DFT results

[vdW-DF3-opt2] orthorhombic Nb4Cu3 (Cmmm, No. 65), substitutional cobalt on the copper site (Co_Cu), 1 out of 12: D(E) averaged from about 0.4 eV below to about 0.4 eV above EF = 0.937 states/eV per atom
[HSE] orthorhombic NiZnAl4 (Fddd, No. 70), substitutional tin on the aluminum site (Sn_Al), 1 out of 16: D(E) averaged from about 0.4 eV below to about 0.4 eV above EF = 0.240 states/eV per atom
[r2SCAN+D3(BJ)] trigonal ordered NbMoS3.5Se0.5 (P3m1, No. 156): D(E) averaged from about 0.4 eV below to about 0.4 eV above EF = 0.354 states/eV per atom
[rev-vdW-DF2] cubic Ta3Mo5 (Im-3m, No. 229): D(E) averaged from about 0.4 eV below to about 0.4 eV above EF = 0.596 states/eV per atom
[GGA-PBEsol] orthorhombic ordered Zr2ZnIn0.75Ga0.25 (Immm, No. 71): D(E) averaged from about 0.4 eV below to about 0.4 eV above EF = 0.737 states/eV per atom, mixing energy relative to Zr2ZnIn and Zr2ZnGa in the I4/mmm structure = 1.774 meV/atom
[HSE] Mg2Pb (Fm-3m), Ag substituting for Mg, 1 in 16: D(E) averaged from about 0.4 eV below to about 0.4 eV above EF = 0.126 states/eV per atom
[HSE] monoclinic ordered ScP0.25As0.25Sb0.5 (P2/m, No. 10), substitutional tin on the arsenic site (Sn_As), 1 out of 4: D(E) averaged from about 0.4 eV below to about 0.4 eV above EF = 0.171 states/eV per atom
[r2SCAN+rVV10] hexagonal TaCo6Si6 (P6/mmm, No. 191): D(E) averaged from about 0.4 eV below to about 0.4 eV above EF = 0.495 states/eV per atom
[BLYP] V2MoIr (Fm-3m): D(E) averaged from about 0.4 eV below to about 0.4 eV above EF = 1.244 states/eV per atom
[vdW-DF3-opt1] Ba2PtCu (R3m), Zr substituting for Ba (site 1 of 2), 1 in 14: D(E) averaged from about 0.4 eV below to about 0.4 eV above EF = 0.777 states/eV per atom
[GGA-PBEsol] rhombohedral Mn3Cu3Se8 (R-3m, No. 166), neutral copper monovacancy (V_Cu) (4-fold site), 28-atom host supercell: D(E) averaged from about 0.4 eV below to about 0.4 eV above EF = 0.554 states/eV per atom, degree of spin polarisation around EF = -7.61 %, net magnetic moment of the simulation cell (spin only) = 15.24 μB, max. atomic spin moment ms = 2.682 μB
[GGA-PBEsol] tetragonal Pt5Au4 (I4/mmm, No. 139): D(E) averaged from about 0.4 eV below to about 0.4 eV above EF = 0.999 states/eV per atom
[r2SCAN+rVV10] rhombohedral Fe3Co8Ga5 (R-3m, No. 166): D(E) averaged from about 0.4 eV below to about 0.4 eV above EF = 0.482 states/eV per atom, degree of spin polarisation around EF = -14.41 %, max. atomic spin moment ms = 2.996 μB
[HSE12s] triclinic Hf2TaS4Se2 (P-1, No. 2), substitutional antimony on the selenium site (Sb_Se), 1 out of 8: D(E) averaged from about 0.4 eV below to about 0.4 eV above EF = 0.187 states/eV per atom
[MS1] tetragonal TiTaMoAl (P4mm, No. 99): D(E) averaged from about 0.4 eV below to about 0.4 eV above EF = 0.538 states/eV per atom
[HSE12s+SOC] Ta5Nb3W8 (Cmm2), Hf substituting for Ta (site 5 of 5), 20% Hf: D(E) averaged from about 0.4 eV below to about 0.4 eV above EF = 0.738 states/eV per atom
[PBEsol+SOC] cubic NbO (Pm-3m, No. 221), substitutional cobalt on the niobium site (Co_Nb), 1 out of 12: D(E) averaged from about 0.4 eV below to about 0.4 eV above EF = 0.424 states/eV per atom, net magnetic moment of the simulation cell (spin only) = 1.549 μB, max. atomic spin moment ms = 1.511 μB, maximum on-site orbital magnetic moment (absolute value) = 0.160 μB
[r2SCAN+rVV10] monoclinic Ta4NbFe (C2/m, No. 12): D(E) averaged from about 0.4 eV below to about 0.4 eV above EF = 0.886 states/eV per atom, degree of spin polarisation around EF = -3.97 %, max. atomic spin moment ms = 1.629 μB
[r2SCAN+D3(BJ)] orthorhombic Sr2CuO3 (Immm, No. 71): D(E) averaged from about 0.4 eV below to about 0.4 eV above EF = 0.125 states/eV per atom
[TM] Nb2AlC MAX phase (P63/mmc), Br substituting for C, 1 in 8: D(E) averaged from about 0.4 eV below to about 0.4 eV above EF = 0.393 states/eV per atom
[r²SCAN] triclinic Mg2Au9 (P-1, No. 2), neutral gold monovacancy (V_Au) (site 2 of 5), 33-atom host supercell: D(E) averaged from about 0.4 eV below to about 0.4 eV above EF = 0.264 states/eV per atom
[HSE06+D3(BJ)] trigonal Hf4TaSe5Te5 (P3m1, No. 156), substitutional lanthanum on the hafnium site (La_Hf) (site 4 of 4), 1 out of 12: D(E) averaged from about 0.4 eV below to about 0.4 eV above EF = 0.227 states/eV per atom
[HSE12s] tetragonal TaRuCu (I4mm, No. 107): D(E) averaged from about 0.4 eV below to about 0.4 eV above EF = 0.359 states/eV per atom
[GGA-PBEsol] orthorhombic ordered Mo2.5W0.5Al4 (Amm2, No. 38): D(E) averaged from about 0.4 eV below to about 0.4 eV above EF = 0.699 states/eV per atom
[GGA-PBEsol] monoclinic FePd6Zn5 (C2/m, No. 12): D(E) averaged from about 0.4 eV below to about 0.4 eV above EF = 0.427 states/eV per atom, degree of spin polarisation around EF = -45.25 %, polycrystalline shear modulus in the Voigt-Reuss-Hill approximation = 62.36 GPa, Hill Young's modulus EH = 166.8 GPa, max. atomic spin moment ms = 3.135 μB, VRH Poisson's ratio = 0.338
[r²SCAN] rhombohedral Mn2TiCrTe6 (R3, No. 146), substitutional iron on the manganese site (Fe_Mn) (next to 6 Te and 1 Ti), 1 out of 8: D(E) averaged from about 0.4 eV below to about 0.4 eV above EF = 0.487 states/eV per atom, degree of spin polarisation around EF = 8.43 %, net magnetic moment of the simulation cell (spin only) = 11.18 μB, max. atomic spin moment ms = 4.288 μB
[GGA-PBEsol] monoclinic Nb4MnMo (P2/m, No. 10): D(E) averaged from about 0.4 eV below to about 0.4 eV above EF = 0.699 states/eV per atom
[GGA-PBEsol] orthorhombic Y2Pt4NiGa3 (C222, No. 21), substitutional silicon on the gallium site (Si_Ga) (8-fold site), 1 out of 9: D(E) averaged from about 0.4 eV below to about 0.4 eV above EF = 0.560 states/eV per atom
[r²SCAN] tetragonal VAu (P4/nmm, No. 129), neutral carbon in an interstitial position (C_i), 32-atom host supercell: D(E) averaged from about 0.4 eV below to about 0.4 eV above EF = 0.652 states/eV per atom, degree of spin polarisation around EF = 13.43 %, net magnetic moment of the simulation cell (spin only) = 14.6 μB, max. atomic spin moment ms = 0.910 μB
[SCAN+rVV10] rhombohedral Nb3Mo4 (R-3, No. 148), substitutional tantalum on the niobium site (Ta_Nb), 16.7% Ta doping: D(E) averaged from about 0.4 eV below to about 0.4 eV above EF = 0.588 states/eV per atom
[HSE12] delta-Pd2Al3 (P-3m1, No. 164): D(E) averaged from about 0.4 eV below to about 0.4 eV above EF = 0.182 states/eV per atom
[r²SCAN] cubic SrAu4Sb (F-43m, No. 216), neutral antimony-on-gold antisite defect (Sb_Au), 24-atom host supercell: D(E) averaged from about 0.4 eV below to about 0.4 eV above EF = 0.265 states/eV per atom